{"compound": "Sr2CuFeO6", "space_group": "Fm-3m", "method": "r2SCAN", "total magnetic moment per atom [μB/atom]": 0.0}
{"compound": "LiZnN", "space_group": "F-43m", "method": "HSE06", "total magnetic moment per atom [μB/atom]": 0.0}
{"compound": "CuGa3As2Se2", "space_group": "P-4m2", "method": "r²SCANh", "total magnetic moment per atom [μB/atom]": 0.0}
{"compound": "tetragonal Ag2Au3", "space_group": "P4/m, #83", "method": "r²SCAN+rVV10", "total magnetic moment per atom [μB/atom]": 0.0}
{"compound": "Sc11Cu4In9", "space_group": "Cmmm", "method": "r2SCAN", "remark": "the magnetic order is undecided", "total magnetic moment per atom [μB/atom]": 0.0}
{"compound": "orthorhombic C2CaCo", "space_group": "Amm2, #38", "method": "r2SCAN", "total magnetic moment per atom [μB/atom]": 0.0}
{"compound": "rhombohedral Fe7Mo6", "space_group": "R-3m, #166", "method": "PBEsol", "remark": "the magnetic order is undecided", "total magnetic moment per atom [μB/atom]": 0.2}
{"compound": "L12 Pt3Sn", "space_group": "Pm-3m, #221", "method": "r²SCAN+rVV10", "total magnetic moment per atom [μB/atom]": 0.0}
{"compound": "orthorhombic GaMn2Zn5", "space_group": "Pbam, #55", "method": "r2SCAN", "total magnetic moment per atom [μB/atom]": 0.0}
{"compound": "pyrochlore Lu2Ti2O7", "space_group": "Fd-3m", "method": "r²SCAN+rVV10", "total magnetic moment per atom [μB/atom]": 0.0}
{"compound": "rhombohedral AsBi3Te6", "space_group": "R3m, #160", "method": "HSE06", "total magnetic moment per atom [μB/atom]": 0.0}
{"compound": "rhombohedral Er8Eu7TaTe16", "space_group": "R-3m, #166", "method": "r²SCAN+rVV10", "remark": "4f moments left out", "total magnetic moment per atom [μB/atom]": 0.3}
{"compound": "Ta2Ni5", "space_group": "Ibam", "method": "r2SCAN", "total magnetic moment per atom [μB/atom]": 0.0}
{"compound": "trigonal ordered CdTe0.8Se0.2", "space_group": "P3m1, #156", "method": "r2SCAN", "total magnetic moment per atom [μB/atom]": 0.0}
{"compound": "orthorhombic zirconium digermanide", "space_group": "Fddd, #70", "method": "r2SCAN", "total magnetic moment per atom [μB/atom]": 0.0}
{"compound": "monoclinic Ag2P3", "space_group": "C2/m, #12", "method": "r2SCAN", "total magnetic moment per atom [μB/atom]": 0.0}
{"compound": "triclinic O10Sn4Zr", "space_group": "P-1, #2", "method": "HSE06", "total magnetic moment per atom [μB/atom]": 0.0}
{"compound": "Y16CoW7O48", "space_group": "P1", "method": "r²SCAN0", "remark": "the magnetic order is undecided", "total magnetic moment per atom [μB/atom]": 0.0}
{"compound": "gold", "method": "r2SCAN", "total magnetic moment per atom [μB/atom]": 0.0}
{"compound": "In4SnSe8", "space_group": "R3m", "method": "r²SCAN+rVV10", "total magnetic moment per atom [μB/atom]": 0.0}
{"compound": "hexagonal HgLa3", "space_group": "P6_3/mmc, #194", "method": "PBEsol", "total magnetic moment per atom [μB/atom]": 0.0}
{"compound": "trigonal CsO6SbTe", "space_group": "P312, #149", "method": "HSE06", "total magnetic moment per atom [μB/atom]": 0.0}
{"compound": "orthorhombic GaMnNi3", "space_group": "Immm, #71", "method": "r2SCAN", "total magnetic moment per atom [μB/atom]": 1.0}
{"compound": "Mg2IrGa", "space_group": "Fm-3m", "method": "r2SCAN", "total magnetic moment per atom [μB/atom]": 0.0}